Within DFT (LDA), γ-TiCu (space group P4/nmm) ((110) biaxial strain, ε = -3%) is found to have a calculated band gap of 0.00 eV.

Hg₄SSeTe₂ (space group I-42m) was studied in PET-OMat-S+D3(BJ) (machine-learned potential), where its shear modulus (Hill average) equals 8.59 GPa, its Young's modulus (Hill average) equals 24.20 GPa, its elastic constant C11 equals 52.96 GPa, its elastic constant C12 equals 40.48 GPa, its elastic constant C13 equals 39.91 GPa and its elastic constant C33 equals 52.14 GPa.

Hg4ZnS4Se (space group R3m) was studied in DFT-PBEsol, where its volume equals 24.7 Å³/atom.

MgYAuGa (space group F-43m) (under uniaxial strain of +2% in the [110] direction, other dimensions fixed) was studied in r2SCAN+SOC, where its calculated band gap equals 0.00 eV.

Within MACE-MPA-0 (machine-learned potential), Cs₂Y₂S₃Te (space group P3m1) (remark: without LO-TO splitting) is found to have a highest zone-center phonon of 275 cm-1.

Within TPSS, Y₂PdAg (space group Fm-3m) is found to have a volume of 22.4 Å³/atom.

Within DFT (r2SCAN), RbTl₂TaO₄ (space group Cm) is found to have a formation energy of -2.00 eV/atom.

Within BEEF-vdW, Ta₅Ru (space group Cmmm) is found to have a density of states within about 0.2 eV of the Fermi level of 0.840 states/eV per atom.